With PET-OMat-S (machine-learned potential), we obtain for WCdAl2 (space group I4/mmm, #139) a volume per atom of 16.6 Å3/atom.
With r2SCAN+SOC, we obtain for LaYSeS (space group Cm) a D(E) averaged from about 0.4 eV below to about 0.4 eV above E_F of 0.443 states/eV per atom.